Calculated properties

[r²SCAN ΔSCF on r²SCAN+rVV10 geometries] α-cristobalite SiO2(101) with 4.9 single silanols per nm², surface O atom (bonded to Si, and to Si of the adsorbate; 0.4 Å below the adsorbate-free surface's top heavy atom) beside the adsorbed product of the step O-Si(nPr)(OMe)2* + H2O → O-Si(nPr)(OH)(OMe)* + MeOH (earlier: Si(nPr)(OMe)3 binds at O-H and loses OMe as MeOH), coverage 0.61 per nm² (remark: its lab check passed, but had no case like this; the product may have lower forms): O 1s BE (vs. E_vac of the adsorbate-free surface, one-point calibration to experiment) = 537.78 eV, O 1s CLS relative to the substrate component = -0.20 eV, O 1s CLS in the initial-state approximation, relative to the substrate peak = -0.12 eV, screening component of the substrate-referenced oxygen 1s binding-energy shift = -0.08 eV